Computed values

| Compound | Space group | Theory | Remark | Result |
|---|---|---|---|---|
| C<sub>14</sub>H<sub>16</sub>ClNO<sub>2</sub> | P2<sub>1</sub> | r2SCAN+rVV10 | - | E<sub>f</sub> -0.20 eV/atom |
| NiB<sub>4</sub> (nickel boride) | R-3m | r²SCAN | - | E<sub>f</sub> -0.03 eV/atom |
| Na<sub>3</sub>In<sub>3</sub>IrO<sub>8</sub> (sodium indium iridium oxide) | R-3m | r2SCAN shifted to the HSE06 gap | - | theoretical absorption edge offset above E<sub>g</sub> 0.12 eV; E<sub>onset</sub> (direct absorption, α = 10/μm) 3.61 eV; direct optical absorption coefficient α at λ = 589 nm 0.55 per μm; maximum theoretical PV efficiency for a 0.5-micrometer-thick absorber (direct absorption only) 16.3 % |
| RbCd3V3O11 | P21/c | r²SCAN | - | zz component of the Rb electric-field-gradient tensor in its principal axis system -1.99 ×10²¹ V/m²; Rb quadrupolar asymmetry parameter η<sub>Q</sub> 0.30; Rb quadrupolar coupling constant C<sub>Q</sub> (absolute value) 6.42 MHz; highest zero-field quadrupole resonance frequency of the Rb nuclei 3.26 MHz |
| Sr<sub>3</sub>Sc<sub>2</sub>(SeO<sub>3</sub>)<sub>6</sub> | R-3c | r²SCAN | - | E<sub>f</sub> -2.02 eV/atom |
| SrPd2Ge | Pmmn | r²SCAN | - | average Sr Bader charge 1.42 e; average Pd Bader charge -0.67 e; average Ge Bader charge -0.08 e |
| Na<sub>3</sub>Ti<sub>2</sub>VTe<sub>6</sub> (sodium titanium vanadium telluride) | C2/m | r2SCAN+rVV10 | - | V quadrupolar coupling constant C<sub>Q</sub> (absolute value) 3.81 MHz; highest zero-field quadrupole resonance frequency of the V nuclei 0.814 MHz |
| Co-Zn-Sn compound CoZnSn | Cmcm | r²SCAN | metallic, and in good metals electrons carry most of the heat | Pugh ratio (K/G) 1.68; speed of sound (longitudinal) 4.75 km s⁻¹; shear sound velocity 2.74 km s⁻¹; average elastic wave velocity v<sub>m</sub> 3.04 km s⁻¹; Debye temperature 365 K; minimum lattice thermal conductivity 0.92 W m⁻¹ K⁻¹ |